Computed values

Calculations on FeCoSi4 [R-3m] with optB88-vdW yield a DOS near E_F (about ±0.2 eV) of 0.606 states/eV per atom.
Calculations on ordered Si0.5Ge0.5 [P6_3/mmc] with GGA-PBEsol yield a density ρ of 4.714 g/cm3, a mean nearest-neighbour distance of 2.610 Å, a cell length a of 3.759 Å, a c-axis length of 5.799 Å and a minimum distance from Si to any other atom of 2.610 Å.
With PET-OMat-S (machine-learned potential), we obtain for Ba2O8Pt3Zr2 [I4/mmm] a volume per atom of 16.2 Å3/atom.
Calculations on AuBe [Pm-3m] with PET-OMat-S (machine-learned potential) yield an E_form of -0.14 eV atom⁻¹.
Calculations on ordered Ge0.5Si0.5O2 [C2] (under an applied pressure of 12 GPa) with DFT-LDA yield a calculated energy band gap of 4.56 eV.
Calculations on PbS4SiZn [R3m] (under an applied pressure of 6 GPa) with r2SCAN+rVV10 yield a DOS near E_F (about ±0.2 eV) of 0.262 states/eV per atom.
Calculations on RuCo [R-3m] with GGA-PBEsol yield a DOS near E_F (about ±0.4 eV) of 1.377 states/eV per atom and a largest local magnetic moment (spin contribution) of 1.025 Bohr magnetons.
Calculations on a freestanding sheet of STeTi with r2SCAN+D3(BJ)-ATM (remark: doubtful) yield a DOS near E_F (about ±0.2 eV) of 0.300 states/eV per atom.
With GGA-PBEsol, we obtain for Ag3Ir3Mo2W4 [Pm] a DOS near E_F (about ±0.4 eV) of 0.641 states/eV per atom.
With r²SCAN, we obtain for C5Si3 [P-43m] a direction-averaged hole mass m_h (harmonic mean) of 0.456 m₀.
Calculations on AgAsCa [P-62m] (-1.6% (0001) biaxial strain) with GGA-PBE yield an E(ε) − E(0) of 4.225 meV/atom and a mean in-plane stress (negative in compression) of -1.945 GPa.
With GGA-PBEsol, we obtain for Si2TiV [R-3m] a density ρ of 4.290 g/cm3, a mean nearest-neighbour distance of 2.447 Å, a cell length a of 3.447 Å, a c-axis length of 17.49 Å and a ⟨d_NN⟩ (V site, 6-fold coordination) of 2.426 Å.
With HSE06@PBE, we obtain for ZrO2 [P42/nmc] (-2% biaxial strain in the (110) plane) a calculated energy band gap of 5.94 eV. Experiment gives unstrained ZrO2 (tetragonal, P42/nmc) a band gap of 5.8 eV.
Calculations on Mg2Pb (dimagnesium plumbide) [Fm-3m] (with the lattice vectors of Mg2Sn) with PET-OMat-S (machine-learned potential) (remark: without LO-TO splitting) yield a top zone-centre optical mode of 209 1/cm.
With rev-vdW-DF2, we obtain for GaGe2InTe5 [P3m1] a DOS near E_F (about ±0.2 eV) of 0.337 states/eV per atom.
Calculations on Bi3Ga4InP2 [R3m] with PET-MAD-S 1.6 (machine-learned potential) yield a single-crystal elastic constant C44 of 26.62 GPa.